Compound & Case & Method & Vertical displacement of NH$_2$ at 7.94 fs [angstrom] & Vertical displacement of NH$_2$ at 16.9 fs [angstrom] & Vertical displacement of NH$_2$ at 30.4 fs [angstrom] & Vertical displacement of NH$_2$ at 48.4 fs [angstrom] & Vertical displacement of NH$_2$ at 70.9 fs [angstrom] & Vertical displacement of NH$_2$ at 97.9 fs [angstrom] \\
\hline
NH$_2$,H-passivated GaN(10-10) (1 NH$_2$ per outermost Ga, 1 H per outermost N) & recoil ejection of NH2 from the surface, single trajectory, recoil energy 4.192 eV, whole NH$_2$ group kicked along the outward surface normal, 1 N–Ga bond to the surface, group's N atom 0.73 Å below the topmost atom, 0.99 nm² cell, 0 K & r²SCAN molecular dynamics & 0.53 & 1.01 & 1.53 & 2.03 & 2.53 & 3.02 \\